[DFT (PBEsol)] MgNiP2O7 (C2), As substituting for O (site 1 of 4), 1 in 21: net spin moment of the cell = 7 μB, largest spin moment on one atom = 1.633 μB
[DFT (PBEsol)] SiN2 (Pa-3), Se substituting for N, 1 in 16: net spin moment of the cell = 1 μB, largest spin moment on one atom = 0.282 μB
[DFT (r2SCAN)] silver chromium titanium sulfide AgCrTiS4 (P2/m), substitutional cadmium impurity at the silver site (site 1 of 2), 1 in every 4 substituted (remark: doubtful: the moment doesn't fit the electron count, so bands are partly filled on this k-mesh): net spin moment of the cell = 11.62 μB, largest spin moment on one atom = 2.852 μB
[DFT (PBEsol)] zinc metagermanate ilmenite, substitutional manganese impurity at the zinc site, 1 in every 8 substituted: net spin moment of the cell = 5 μB, largest spin moment on one atom = 4.162 μB